{"formula": "CuGeF6", "sg": "P-1, no. 2", "xc": "WC", "total magnetic moment per atom [μ_B/atom]": 0.1}
{"formula": "Gd3ScO", "sg": "Pm-3m, no. 221", "case": "-1.2% isotropic strain within the (001) plane", "xc": "rMS-RPBEl", "remark": "not the ground state", "total magnetic moment per atom [μ_B/atom]": 4.4}
{"formula": "TaRuNi4", "sg": "F-43m, no. 216", "xc": "LDA+SOC", "total magnetic moment per atom [μ_B/atom]": 0.1}
{"formula": "NiCrF6", "sg": "R-3, no. 148", "xc": "r²SCAN+SOC", "total magnetic moment per atom [μ_B/atom]": 0.0}
{"formula": "FeRuRh10", "sg": "C2/m, no. 12", "xc": "DFT-PBEsol", "remark": "not the ground state", "total magnetic moment per atom [μ_B/atom]": 0.3}
{"formula": "Mn3Co4Ge", "sg": "I4/mmm", "xc": "DFT-PBEsol", "total magnetic moment per atom [μ_B/atom]": 1.6}
{"formula": "MoMn2Pt", "sg": "C2/m, no. 12", "xc": "DFT-r2SCAN", "remark": "doubtful", "total magnetic moment per atom [μ_B/atom]": 1.0}
{"formula": "SnFe3Ge2", "sg": "P6/mmm", "case": "-0.5% uniaxial strain along [11-20]", "xc": "DFT (LDA)", "total magnetic moment per atom [μ_B/atom]": 0.6}
{"formula": "L12 PtNi3", "sg": "Pm-3m, no. 221", "xc": "AM05", "total magnetic moment per atom [μ_B/atom]": 0.6, "measured": "saturation moment per atom 0.38 μB (Cu3Au type (L1_2), ordered, annealed, ordered; extrapolated to 0 K)"}
{"formula": "LiCo2Si", "sg": "Fm-3m, no. 225", "case": "same cell size and shape as MnCo2Si", "xc": "DFT-PBEsol", "total magnetic moment per atom [μ_B/atom]": 0.0}
{"formula": "RbCrF6", "sg": "R-3, no. 148", "xc": "optPBE-vdW", "total magnetic moment per atom [μ_B/atom]": 0.1}
{"formula": "CoAl4As4Se", "sg": "R3m, no. 160", "xc": "DFT (LDA)", "total magnetic moment per atom [μ_B/atom]": 0.3}
{"formula": "ZnZrIrNi", "sg": "F-43m", "case": "on the lattice of MgZrIrNi", "xc": "BLYP+SOC", "remark": "doubtful", "total magnetic moment per atom [μ_B/atom]": 0.0}
{"formula": "wurtzite MnTe", "sg": "P63mc", "xc": "r²SCAN+SOC", "remark": "not the ground state", "total magnetic moment per atom [μ_B/atom]": 2.5}
{"formula": "Mn6SiGe2", "sg": "P-62m, no. 189", "xc": "DFT-HSE06", "total magnetic moment per atom [μ_B/atom]": 2.5}
{"formula": "D019 Ni3In", "case": "+4.5% isotropic strain within the (11-20) plane", "xc": "DFT-PBEsol", "total magnetic moment per atom [μ_B/atom]": 0.1}
{"formula": "CoAu", "sg": "P4/nmm", "xc": "AM05", "total magnetic moment per atom [μ_B/atom]": 0.8}
{"formula": "RbCeS2", "sg": "R-3m, no. 166", "xc": "DFT-r2SCAN", "total magnetic moment per atom [μ_B/atom]": 0.2}
{"formula": "Ba2Cu2CoO2S2", "sg": "I4/mmm, no. 139", "case": "under 9 GPa", "xc": "DFT-PBEsol", "total magnetic moment per atom [μ_B/atom]": 0.2}
{"formula": "tetragonal Fe2B", "sg": "I4/mcm", "case": "at 16 GPa", "xc": "r²SCAN+SOC", "total magnetic moment per atom [μ_B/atom]": 1.5, "measured": "Fe2B (I4/mcm) at ambient pressure: saturation moment per atom 1.27 μB (0 K, absolute saturation)"}
{"formula": "FeGa2Se4", "sg": "P-42m, no. 111", "xc": "DFT-HSE06", "remark": "not the ground state", "total magnetic moment per atom [μ_B/atom]": 0.6}
{"formula": "CuAl2-type iron digermanide", "case": "under 6 GPa", "xc": "LAK", "total magnetic moment per atom [μ_B/atom]": 0.5}
{"formula": "FeRhPt4", "sg": "Amm2", "xc": "vdW-DF-C09", "total magnetic moment per atom [μ_B/atom]": 0.8}
{"formula": "FeRhSi2", "sg": "P4/mmm, no. 123", "xc": "DFT-PBEsol", "total magnetic moment per atom [μ_B/atom]": 0.2}
{"formula": "NbReSSe3", "sg": "P3m1, no. 156", "xc": "HSE06+D3(BJ)", "remark": "doubtful: the cells may be in different spin or electronic states, so their differences needn't come from the stated change", "total magnetic moment per atom [μ_B/atom]": 0.0}
{"formula": "Sr2IrRuFe2Pb4", "sg": "C222, no. 21", "xc": "DFT (LDA)", "total magnetic moment per atom [μ_B/atom]": 0.4}
{"formula": "Cs2MnI5Br", "sg": "I4mm, no. 107", "xc": "HSE03", "total magnetic moment per atom [μ_B/atom]": 0.3}
{"formula": "NiZrO3", "sg": "R-3, no. 148", "xc": "M06-SX", "total magnetic moment per atom [μ_B/atom]": 0.4}
{"formula": "Cs2RuBrCl5", "sg": "I4mm, no. 107", "xc": "DFT (LDA)", "total magnetic moment per atom [μ_B/atom]": 0.2}
{"formula": "hexagonal close-packed nickel", "case": "[1-100]–[11-20] shear strain: +3%", "xc": "MGGAC", "total magnetic moment per atom [μ_B/atom]": 0.7, "measured": "unstrained Ni (Fm-3m): saturation moment per atom 0.6 μB (bulk value)"}
{"formula": "VTl2F4", "sg": "I4/mmm, no. 139", "case": "+1.6% isotropic strain within the (001) plane", "xc": "AM05+U", "total magnetic moment per atom [μ_B/atom]": 0.4}
{"formula": "DyTi2Co2", "sg": "Fmmm, no. 69", "xc": "DFT-PBEsol", "total magnetic moment per atom [μ_B/atom]": 1.0}